[r²SCAN] amorphous InGaZnO4 (cooled at 270 K/ps), O atom (bonded to 2 In and 1 Ga; 3.37 Å from the defect) at interstitial H (charge -1; as a hydroxyl; nearest metals Ga at 2.3 Å, Ga at 2.6 Å, In at 2.9 Å, Ga at 2.9 Å and Zn at 3.0 Å) (remark: such values missed their lab check; a learned potential made the glass; metals trap two of the electrons, and in HSE06 such forms are almost never as stable as charge +1; includes a lasting rearrangement of the glass): nuclear quadrupole coupling constant C_Q of ¹⁷O = 3.62 MHz, η (EFG) = 0.86